{"compound": "La4AgGa", "space_group": "P4/mcc", "system": "neutral Ga-on-La antisite, 24-atom cell", "method": "hybrid DFT (HSE06)", "density of states within about 0.4 eV of the Fermi level [states/eV per atom]": 0.939}
{"compound": "IrTa4W3", "space_group": "#47", "system": "Hf_Ta center (next to 8 W), 4.17% Hf", "method": "TM", "density of states within about 0.4 eV of the Fermi level [states/eV per atom]": 0.534}
{"compound": "Ga13N2", "space_group": "#166", "method": "r²SCAN+SOC", "density of states within about 0.4 eV of the Fermi level [states/eV per atom]": 0.175}
{"compound": "Ga5LaNi2", "space_group": "#71", "method": "r²SCAN+rVV10", "density of states within about 0.4 eV of the Fermi level [states/eV per atom]": 0.319}
{"compound": "ordered SnS1.75Te0.25", "space_group": "#6", "method": "DFT (LDA)", "density of states within about 0.4 eV of the Fermi level [states/eV per atom]": 0.122}
{"compound": "InNTi2 MAX phase", "method": "mBEEF", "density of states within about 0.4 eV of the Fermi level [states/eV per atom]": 0.511}
{"compound": "AsBaNb", "space_group": "#129", "system": "Va_Ba[0] center, 24-atom cell", "method": "DFT (PBEsol)", "density of states within about 0.4 eV of the Fermi level [states/eV per atom]": 0.507}
{"compound": "N8Y5Zr3", "space_group": "#166", "system": "Va_N[0] center (next to 4 Y and 2 Zr), 32-atom cell", "method": "DFT (PBEsol)", "density of states within about 0.4 eV of the Fermi level [states/eV per atom]": 0.241}
{"compound": "LaCu2SnSb", "space_group": "Cmme", "system": "Pd substituting for Cu (5-fold site), 1 in 12", "method": "SG4", "density of states within about 0.4 eV of the Fermi level [states/eV per atom]": 0.252}
{"compound": "Hf3N8Sc5", "space_group": "#166", "method": "hybrid DFT (HSE06)", "density of states within about 0.4 eV of the Fermi level [states/eV per atom]": 0.170}
{"compound": "Rh7V", "space_group": "#225", "system": "Rh_V[0] center, 32-atom cell", "method": "DFT (r2SCAN)", "density of states within about 0.4 eV of the Fermi level [states/eV per atom]": 1.120}
{"compound": "Ba2S", "space_group": "#129", "system": "P_S center, 1 in 8", "method": "BEEF-vdW", "density of states within about 0.4 eV of the Fermi level [states/eV per atom]": 0.773}
{"compound": "NbPt12Zn3", "space_group": "#123", "system": "Va_Zn[0] center (site 2 of 2), 32-atom cell", "method": "r²SCAN+SOC", "density of states within about 0.4 eV of the Fermi level [states/eV per atom]": 0.695}
{"compound": "C11b PdTi2", "method": "N12", "density of states within about 0.4 eV of the Fermi level [states/eV per atom]": 0.874}
{"compound": "CuGe", "space_group": "#194", "system": "Cu_Ge[0] center, 32-atom cell", "method": "r²SCAN+SOC", "density of states within about 0.4 eV of the Fermi level [states/eV per atom]": 0.311}
{"compound": "Au12CuIn3", "space_group": "P4/mmm", "system": "neutral In vacancy (site 2 of 2), 32-atom cell", "method": "BEEF-vdW", "density of states within about 0.4 eV of the Fermi level [states/eV per atom]": 0.307}